Calculated properties

## Nb3S4 [P63/m], point defect Sn(Nb), substituted fraction x = 1/12
HISS results
density of states within about 0.4 eV of the Fermi energy: 0.201 states/eV per atom

## PdRh8 [I4/mmm], neutral point defect B(i), supercell of 27 atoms
HISS results
density of states within about 0.4 eV of the Fermi energy: 0.872 states/eV per atom

## CdS2Sn [P4/mmm]
BEEF-vdW results
density of states within about 0.4 eV of the Fermi energy: 0.156 states/eV per atom

## vanadium aluminum carbide MAX phase [P63/mmc]
HISS results
density of states within about 0.4 eV of the Fermi energy: 0.411 states/eV per atom

## ordered HfSe1.75Te0.25 [P3m1]
rVV10 results
density of states within about 0.4 eV of the Fermi energy: 0.208 states/eV per atom

## NaCl-type indium monotelluride, point defect Sr(In), substituted fraction x = 1/16
SG4 results
density of states within about 0.4 eV of the Fermi energy: 0.440 states/eV per atom

## NbSnTi2 [P42/mmc]
r2SCAN+SOC results
density of states within about 0.4 eV of the Fermi energy: 1.319 states/eV per atom

## Ca2P3Rh7Sc [I-4m2], neutral point defect V(P) (4-fold site), supercell of 26 atoms
vdW-DF2 results
density of states within about 0.4 eV of the Fermi energy: 0.666 states/eV per atom

## SrPdRhGe2 [P4/nmm]
HSE06 results
density of states within about 0.4 eV of the Fermi energy: 0.337 states/eV per atom

## CNSi2Ti4 [P-3m1], point defect Al(Si), substituted fraction x = 1/8
PBEsol results
density of states within about 0.4 eV of the Fermi energy: 0.404 states/eV per atom

## Ag2Al4Cu3Ti [Cm], neutral point defect V(Ag) (13-fold site), supercell of 30 atoms
HSE06 results
density of states within about 0.4 eV of the Fermi energy: 0.368 states/eV per atom

## AuSn [Pnma], (001)-oriented surface, 5.6 Å thin film
r2SCAN results
density of states within about 0.4 eV of the Fermi energy: 0.484 states/eV per atom